When the (110) surface of SrHf5 (space group P2/m) (8.3 Å film) is calculated with r2SCAN meta-GGA, the density of states within about 0.2 eV of the Fermi level is 1.239 states/eV per atom. We ran MACE-MPA-0 (machine-learned potential) on NiAgIn4 (space group I422) and found that its elastic constant C44 is 10.37 GPa. When the (001) surface of Ta2TiC3 (space group Immm) (14.1 Å film) is calculated with DFT (PBEsol), the density of states within about 0.2 eV of the Fermi level is 0.320 states/eV per atom. When rhombohedral La2GaAlO6 (space group R-3, no. 148) is calculated with MACE-MPA-0 (machine-learned potential), the energy of formation is -3.1 eV per atom. When phosphorus on the selenium site in a sheet of NbSSe (25% P-doped) is calculated with r2SCAN meta-GGA, the density of states within about 0.4 eV of the Fermi level is 0.635 states/eV per atom. When magnesium on the manganese site in Cu2Sb-type manganese aluminum germanide (space group P4/nmm, no. 129) (25% Mg-doped) is calculated with r2SCAN meta-GGA, the density of states within about 0.4 eV of the Fermi level is 0.301 states/eV per atom, the spin polarisation near the Fermi level is 13.42 %, the net spin moment of the cell is 8.807 μB and the largest spin moment on one atom is 3.237 μB. When Si3C2Ge (space group Imm2) is calculated with MACE-MPA-0 (machine-learned potential) (remark: without LO-TO splitting), the top optical phonon is 588 cm⁻¹. We ran r2SCAN meta-GGA on triclinic Li8Se3SO16 (space group P1, no. 1) and found that its volume is 13 Å³ per atom.